Computed values

| formula | symmetry | system | method | result |
|---|---|---|---|---|
| Al2PAsO8 | Cmmm | +3.6% shear strain between [001] and [100] | PBEsol | lowest optical phonon frequency at Γ (imaginary shown as negative) 175.1 cm-1 |
| orthorhombic SiS2 | - | uniaxial strain ∥ [100]: +3%, transverse dimensions constant | optPBE-vdW | lowest optical phonon frequency at Γ (imaginary shown as negative) 67.37 cm-1 |
| BaSrCa2Sb2O | I4mm, no. 107 | - | MACE-MPA-0 (machine-learned potential) | lowest optical phonon frequency at Γ (imaginary shown as negative) 59.74 cm-1 |
| Ba-Mg-Zn-Ga compound BaMgZnGa2 | I-4m2, no. 119 | uniaxial strain ∥ [110]: +2%, transverse dimensions constant | PBEsol | lowest optical phonon frequency at Γ (imaginary shown as negative) 80.11 cm-1 |
| YP5 | P21/m | +0.8% uniaxial strain along [010] | PBEsol | lowest optical phonon frequency at Γ (imaginary shown as negative) 104.5 cm-1 |
| Ga4SnSb2Te | I-42m | - | PET-OMAD-S (machine-learned potential) | lowest optical phonon frequency at Γ (imaginary shown as negative) 51.15 cm-1; direction-averaged lattice contribution to the thermal conductivity at 300 K 10.85 W/mK; phonon thermal conductivity κph in the plane normal to c at 300 K 11.28 W/mK; lattice thermal conductivity κL along c at 300 K 9.969 W/mK; isotropic average of the lattice thermal conductivity tensor at 300 K in the absence of isotopic disorder 11.01 W/mK |
| K2AgSbO4 | I-4, no. 82 | - | r²SCAN+D3(BJ) | lowest optical phonon frequency at Γ (imaginary shown as negative) -33.78 cm-1 |
| Ga3AlN2As2 | Cm | - | r2SCAN | lowest optical phonon frequency at Γ (imaginary shown as negative) 62.60 cm-1 |